We ran DFT-r2SCAN on Pb substituting for Mn in MnAl12 [Im-3] (1 in 4) and found that its substitution energy is 4.8 eV.
When a Nb(Ti) center in orthorhombic Pt1 Si1 Ti1 [Pnma, #62] (1 in 8) is calculated with DFT-PBEsol, the substitution energy is 0.6 eV.
When Fe substituting for Ir in Ba2Ir3O9 [I23] (1 in 6) is calculated with DFT-PBEsol (remark: doubtful), the substitution energy is -1.3 eV.
We ran r²SCAN+D3(BJ) on a Sr(K) center in rhombohedral K1 La2 O6 Ta1 [R3, #146] (1 in 4) (remark: doubtful: the cells may differ in a second way, such as a distortion that only some of them made, so their differences needn't come from the stated change) and found that its substitution energy is -1.3 eV.